First-principles data

With OFR2, we obtain for rhombohedral Zn4MgS4Te (R3m) a hole effective mass mh* harmonically averaged over directions of 0.322 m0.

Calculations on triclinic V2BaF12 (P1) with r2SCAN+rVV10 (remark: doubtful) yield a hole effective mass mh* harmonically averaged over directions of 7.429 m0.

With DFT-PBEsol, we obtain for rhombohedral ordered Mg0.8Cd0.2Te (R3m) a hole effective mass mh* harmonically averaged over directions of 0.362 m0, a Voigt–Reuss–Hill shear modulus of 12.09 GPa, a modulus of elasticity (Hill average) of 32.74 GPa, a C11 of 57.26 GPa and a C12 of 29.57 GPa.

Calculations on tetragonal ordered Cd0.8Zn0.2Se (I-4) with DFT (r2SCAN) yield a hole effective mass mh* harmonically averaged over directions of 0.239 m0.